Ta_Cu in a-Cu₅₀Ta₅₀, mean of the per-site values by RPBE on r2SCAN geometries (remark: the same calculation in r2SCAN missed its lab check; a learned potential made the glass; only 1 site gave a value; sites were chosen for an easy hop of the host's atom) -> relative activation energy for vacancy hopping vs Cu (barrier difference less binding) -0.22 eV
Ru_Cu in a-Cu₅₀Ta₅₀, mean of the per-site values by RPBE on r2SCAN geometries (remark: the same calculation in r2SCAN missed its lab check; a learned potential made the glass; only 2 sites gave a value; sites were chosen for an easy hop of the host's atom) -> relative activation energy for vacancy hopping vs Cu (barrier difference less binding) 0.07 eV
Rh on Cu's site in amorphous Cu50Ta50, mean over sites by r2SCAN (remark: this method missed its lab check; a learned potential made the glass; only 2 sites gave a value; sites were chosen for an easy hop of the host's atom) -> relative activation energy for vacancy hopping vs Cu (barrier difference less binding) 0.00 eV
Mg_Cu in a-Cu₅₀Ta₅₀, mean of the per-site values by PBEsol on r2SCAN geometries (remark: the same calculation in r2SCAN missed its lab check; a learned potential made the glass; only 1 site gave a value; sites were chosen for an easy hop of the host's atom) -> relative activation energy for vacancy hopping vs Cu (barrier difference less binding) -0.32 eV